Calculated properties

GaAlP2 [P3m1], P3m1 order with 12% unlike pairs | PET-OMat-S (machine-learned potential) | energy relative to the P3m1 ordering with 38% unlike pairs: -0.492 meV atom⁻¹
CdHgTe2 [P3m1], P3m1 order with 50% unlike pairs | PET-MAD-S 1.6 (machine-learned potential) | energy relative to the P3m1 ordering with 38% unlike pairs: 0.449 meV atom⁻¹